{"formula": "a free-standing (112) film of 8 cation layers cut from tetragonal (P42/nmc) HfO2", "case": "indexed on a 3.6 × 3.6 × 5.2 Å cell, with 1 H2O taken up on each face per 36 Å² cell", "xc": "r2SCAN+rVV10", "remark": "not checked against measurements; it may have no barrier to the lower form; only metastable", "mean bond length of O bound to 3 cations (at the surface) [Å]": 2.08, "mean Bader charge of O bound to 3 cations (at the surface) [e]": -1.30, "mean bond length of OH bound to 1 cation (at the surface) [Å]": 1.95, "mean Bader charge of OH bound to 1 cation (at the surface) [e]": -0.63}